{"formula": "the reaction Mo((CH3)3CN)Cl2* → MoCl2* + (CH3)3CN* on Mo(110)", "xc": "rev-vdW-DF2", "Mo–N distance in the transition state, breaking bond [angstrom]": 2.77, "magnitude of the imaginary frequency at the transition state in the rigid-slab approximation [cm-1]": 31, "net adsorbate charge at the transition state from Bader analysis [e]": -1.56, "zero-point vibrational energy correction to the forward reaction barrier [eV]": -0.01}
{"formula": "MoO(NH)Cl₂_ads → MoOCl₂_ads + NH_ads on Mo₂N(001) (β phase, Mo/N surface termination)", "xc": "rev-vdW-DF2", "Mo–N distance in the transition state, breaking bond [angstrom]": 2.74, "magnitude of the imaginary frequency at the transition state in the rigid-slab approximation [cm-1]": 99, "net adsorbate charge at the transition state from Bader analysis [e]": -1.80, "zero-point vibrational energy correction to the forward reaction barrier [eV]": -0.03}
{"formula": "reaction Mo((CH3)3CN)2(N(CH3)2)2* → Mo((CH3)3CN)(N(CH3)2)2* + (CH3)3CN* on Si-terminated hexagonal MoSi2(10-11)", "xc": "rev-vdW-DF2", "remark": "the saddle has no imaginary mode on a rigid slab", "Mo–N distance in the transition state, breaking bond [angstrom]": 2.72, "net adsorbate charge at the transition state from Bader analysis [e]": -2.24, "zero-point vibrational energy correction to the forward reaction barrier [eV]": -0.08}
{"formula": "reaction Mo((CH3)3CN)(N(CH3)2)* → Mo(N(CH3)2)* + (CH3)3CN* on Si-terminated Mo3Si(110)", "xc": "rev-vdW-DF2", "remark": "the barrier may be too low, as DFT didn't follow the whole path", "Mo–N distance in the transition state, breaking bond [angstrom]": 2.92, "magnitude of the imaginary frequency at the transition state in the rigid-slab approximation [cm-1]": 75, "net adsorbate charge at the transition state from Bader analysis [e]": -0.88, "zero-point vibrational energy correction to the forward reaction barrier [eV]": -0.06}